DFT results

We ran HSE06 + Boltzmann transport with a constant mean free path on rock-salt YSb (at the r2SCAN equilibrium geometry) (remark: the same calculation in r2SCAN missed its lab check; without dispersion, so weakly bound layers or chains may lie too far apart; the mean Hall coefficient's sign depends on the scattering that is assumed) and found that its ordinary Hall coefficient for ωcτ ≪ 1 at 295 K (RH < 0 for electrons) is -12.9 ×10⁻¹⁰ m³/C.
We ran HSE06 on r2SCAN+rVV10 geometries on (La,Ti):ZrO₂, tetragonal P42/nmc, 6.25% La plus 3.12% Ti cation-site substitution with compensating vacancies on 1.56% of O sites (fully relaxed, single Zr₂₉La₂TiO₆₃ SQS) (remark: the same calculation in r2SCAN+rVV10 missed its lab check) and found that its energy relative to the polar o-phase (Pca2_1) is -11.1 meV per formula unit.
We ran PBEsol ΔSCF on r2SCAN+rVV10 geometries on a C atom (in a molecule with no bond to the surface; bonded to H and 2 C) of intact adsorbed 2,2,6,6-tetramethyl-3,5-heptanedione (enol) on OH-terminated α-cristobalite SiO₂(101) bearing 4.9 single Si–OH groups per square nanometer (adsorption density 0.61 nm⁻²) (remark: its lab check passed, but had no case like this) and found that its C 1s XPS peak position on a binding-energy scale zeroed at the adsorbate-free surface's vacuum level and calibrated with one measured line is 290.27 eV.
We ran HSE06 on r2SCAN geometries on an O atom (bonded to 3 In at 2.06 to 2.23 Å) in amorphous-phase In₂O₃ (defect-free, melt-quenched sample 3) (remark: such values missed their lab check; a learned potential made the glass; the sign means little, as η is near 1) and found that its ¹⁷O quadrupolar coupling constant C_Q is 2.04 MHz.
When a free-standing (111) film of 5 cation layers cut from polar orthorhombic (Pca21) Hf0.5Zr0.5O2 (polar axis c, Hf and Zr in alternate planes, with 1 × (O replaced by N on the positive face and O replaced by F on the negative face) per 45 Å² cell) is calculated with r2SCAN+rVV10 (remark: not checked against measurements), the average metal–oxygen bond distance for O bonded to 4 cations at the negatively poled surface is 2.18 angstrom and the Bader charge averaged over O atoms bound to 4 cations on the face with negative polarization charge is -1.33 e.
When the reaction Ni(tmeda)Cl2* → NiCl2* + tmeda* on Al/Ni-terminated NiAl(110) (tmeda: tetramethylethylenediamine) is calculated with harmonic transition-state theory on optB88-vdW//rev-vdW-DF2 (remark: the same calculation in rev-vdW-DF2 missed its lab check on barriers; the path may rise further; only an estimate, as no saddle converged), the log10 of the forward rate constant in s⁻¹ at 200 °C is 8.3, the log10 of the forward rate constant in s⁻¹ at 300 °C is 9.2, the log10 of the forward rate constant in s⁻¹ at 400 °C is 9.8, the log10 of the backward rate constant in site⁻¹ s⁻¹ at 300 °C and unit coverages is 2.2 and the log₁₀ of the surface reaction probability per collision from the gas phase at 300 °C is 0.0.
When the reaction Rh(C2H4)2(Cp)* → Rh(C2H4)(Cp)* + C2H4* on Al/Rh-terminated RhAl(110) is calculated with rev-vdW-DF2 (remark: this method missed its lab check; only an estimate, as no saddle converged), the forward activation barrier from the adsorbed reactant is 1.46 eV and the transition-state level on the energy profile, with the gas-phase reactant as zero is 0.68 eV.
When interstitial H next to interstitial H in CuAu-I ordered InGaAs2 in P-4m2 (an ordered alloy, in its lowest form at each charge) is calculated with DD-r2SCAN (remark: not checked against measurements), the relaxation volume ΔV_rel of the 0 charge state is 6.2 Å³, the dE_f/dε for biaxial strain in the (001) plane, tension positive, q = 0 is -23 meV/% and the change in defect formation energy per % tensile strain, uniaxial stress along tetragonal [100], in charge state 0 is -11 meV/%.
When one added water molecule (whole or as two hydroxyls) in amorphous In-Ga oxide (In:Ga = 3:1) (charge 0, as two hydroxyls, with O bonded to Ga at 1.85 Å, In at 2.14 Å, and O bonded to In at 2.13 Å, In at 2.63 Å) is calculated with r2SCAN meta-GGA (remark: a learned potential made the glass), the harmonic wavenumber of the highest localised defect vibration (host immobilised) is 3458 cm-1 and the average Bader effective charge of the O in question is -1.30 e.
We ran rev-vdW-DF2 on atomic Si adsorbed on Si/Ti-terminated C54-TiSi2(131) (axes a < b < c) and found that its total net Bader charge summed over the adsorbate atoms is -0.23 e, its ΔΦ (after minus before adsorption) at one adsorbate per 1.11 nm² is 0.29 eV and its maximum harmonic vibrational wavenumber of the adsorbate is 284 cm-1.
When tricarbonyl(trimethylenemethane)ruthenium adsorbed on a full inhibitor layer of ethanol (bound by EtOH + OH* → C2H5O* + H2O; 5.6 per nm²) on Cu2O(100) with 5.6 bridging OH per nm² (a model of copper's native oxide) (1.43 nm² cell) is calculated with optB88-vdW//r2SCAN+rVV10 (remark: not checked against measurements), the energy change on adsorption of the intact molecule (negative if bound) is -0.52 eV.
When S substituting for W at the (114)[1-10] symmetric tilt grain boundary in C11b WSi2 (one solute atom per 0.82 nm²) is calculated with GGA-PBEsol (remark: not checked against measurements; a lower, rearranged form isn't counted), the ΔW_sep per solute atom (Rice-Wang), solute at the most stable site of either fracture surface, negative for embrittlement is -2.28 eV.